DFT results

crystal & symmetry & case & theory & remark & result \\
\hline
Cr$_{3}$Co & Pm$\bar{3}$n, cubic & +1.6% uniaxial deformation along [001], cell otherwise fixed & LDA & - & DOS near E$_{F}$ (about ±0.2 eV) 1.637 states/eV per atom; DOS spin polarization near E$_{F}$ -4.12 %; largest on-site spin moment 0.411 Bohr magnetons \\
V4Pt & Fmmm & at 12 GPa & HSE06 & - & DOS near E$_{F}$ (about ±0.2 eV) 0.715 states/eV per atom; VRH shear modulus G 57.47 GPa; aggregate Young's modulus Y (VRH) 161.2 GPa; Poisson's ratio (Hill) 0.402; longitudinal sound velocity v$_{l}$ (polycrystalline) 5.844 km s⁻¹; polycrystalline transverse sound velocity 2.363 km s⁻¹ \\
MgAl$_{2}$B$_{6}$ & P6/mmm, hexagonal & - & AM05 & - & DOS near E$_{F}$ (about ±0.2 eV) 0.093 states/eV per atom \\
Mn$_{6}$NiAs$_{2}$ & P$\bar{6}$2m, hexagonal & - & HSE06 & - & DOS near E$_{F}$ (about ±0.2 eV) 0.334 states/eV per atom; DOS spin polarization near E$_{F}$ -38.56 %; largest on-site spin moment 4.483 Bohr magnetons \\
ReMo$_{2}$Te$_{6}$ & C2/m, monoclinic & - & MS-PBEl & - & DOS near E$_{F}$ (about ±0.2 eV) 0.554 states/eV per atom \\
NbPd & P2/m & - & r²SCAN & - & DOS near E$_{F}$ (about ±0.2 eV) 0.693 states/eV per atom \\
Re$_{3}$Si & Fm$\bar{3}$m, cubic & - & PBEsol & - & DOS near E$_{F}$ (about ±0.2 eV) 0.788 states/eV per atom; Fermi velocity averaged over the Fermi surface 3.954 10⁵ m/s; VRH shear modulus G 50.63 GPa; aggregate Young's modulus Y (VRH) 144.6 GPa; elastic stiffness constant C$_{11}$ 392.1 GPa; elastic stiffness constant C$_{12}$ 303.7 GPa \\
Au$_{4}$Si & I4/m, tetragonal & - & HSE06 & - & DOS near E$_{F}$ (about ±0.2 eV) 0.215 states/eV per atom \\
PdCu$_{5}$ & P$\bar{6}$2m, hexagonal & - & MS2 & - & DOS near E$_{F}$ (about ±0.2 eV) 0.350 states/eV per atom \\
CoAu$_{2}$CuSn$_{4}$ & P3m1, trigonal & - & AM05 & - & DOS near E$_{F}$ (about ±0.2 eV) 0.442 states/eV per atom \\
Cd$_{3}$Zn & Fm$\bar{3}$m, cubic & - & AM05 & - & DOS near E$_{F}$ (about ±0.2 eV) 0.372 states/eV per atom; Fermi velocity averaged over the Fermi surface 15.08 10⁵ m/s \\
Ta$_{4}$V$_{5}$ & P$\bar{3}$m1, trigonal & - & HSE12s & doubtful: it relaxed to a cell whose proportions differ from the given one's by over 8% & DOS near E$_{F}$ (about ±0.2 eV) 1.032 states/eV per atom \\
Au3TaTe4 & P-42m & - & r2SCAN-L & - & DOS near E$_{F}$ (about ±0.2 eV) 0.084 states/eV per atom \\
Nb$_{5}$Ta & P$\bar{6}$2m, hexagonal & - & LDA (VWN) & - & DOS near E$_{F}$ (about ±0.2 eV) 1.381 states/eV per atom \\
AuPTe & Cm, monoclinic & ε_[010] = +1.2%, uniaxial & r²SCAN & doubtful: it relaxed to a cell whose proportions differ from the given one's by over 8% & DOS near E$_{F}$ (about ±0.2 eV) 0.235 states/eV per atom; Fermi velocity averaged over the Fermi surface 6.476 10⁵ m/s; energy difference ΔE with respect to the unstrained lattice 1.232 meV atom⁻¹; σ (uniaxial, tension positive) 1.342 GPa \\
VCd$_{3}$ & Pm$\bar{3}$m, cubic & - & LDA & not the ground state; doubtful: the cells may be in different spin or electronic states, so their differences needn't come from the stated change & DOS near E$_{F}$ (about ±0.2 eV) 1.188 states/eV per atom; Fermi velocity averaged over the Fermi surface 2.195 10⁵ m/s; DOS spin polarization near E$_{F}$ 8.14 %; largest on-site spin moment 1.423 Bohr magnetons \\
Ta$_{5}$Cr$_{2}$ & R$\bar{3}$m, rhombohedral & - & optB86b-vdW & - & DOS near E$_{F}$ (about ±0.2 eV) 1.080 states/eV per atom \\
PdPtNi4B2 & Amm2 & -0.8% biaxial strain in the (001) plane & PBEsol & - & DOS near E$_{F}$ (about ±0.2 eV) 0.657 states/eV per atom; energy difference ΔE with respect to the unstrained lattice 1.143 meV atom⁻¹; ⟨σ$_{∥}$⟩ (tension positive) -2.254 GPa \\
Mo$_{2}$VS$_{6}$ & C2/m, monoclinic & - & MGGAC & - & DOS near E$_{F}$ (about ±0.2 eV) 0.315 states/eV per atom; DOS spin polarization near E$_{F}$ 29.02 %; largest on-site spin moment 0.837 Bohr magnetons \\
Li2RhGa & F-43m & +2.4% biaxial strain in the (001) plane & rev-vdW-DF2 & - & DOS near E$_{F}$ (about ±0.2 eV) 0.341 states/eV per atom; Fermi velocity averaged over the Fermi surface 7.405 10⁵ m/s; ⟨σ$_{∥}$⟩ (tension positive) 2.168 GPa \\
Lu$_{2}$SbBi & R$\bar{3}$m, rhombohedral & - & PBEsol & - & DOS near E$_{F}$ (about ±0.2 eV) 0.158 states/eV per atom; Fermi velocity averaged over the Fermi surface 7.611 10⁵ m/s; VRH shear modulus G 37.27 GPa; aggregate Young's modulus Y (VRH) 93.74 GPa; elastic stiffness constant C$_{11}$ 111.6 GPa; elastic stiffness constant C$_{12}$ 32.80 GPa \\
ReTe2 & P63/mmc & - & rev-vdW-DF2 & - & DOS near E$_{F}$ (about ±0.2 eV) 0.881 states/eV per atom \\
Hf$_{3}$ScSb$_{2}$ & P$\bar{4}$m2, tetragonal & - & r²SCAN & - & DOS near E$_{F}$ (about ±0.2 eV) 0.808 states/eV per atom \\
Mg$_{4}$GaIn$_{5}$ & P4/mmm, tetragonal & - & mBEEF & - & DOS near E$_{F}$ (about ±0.2 eV) 0.369 states/eV per atom \\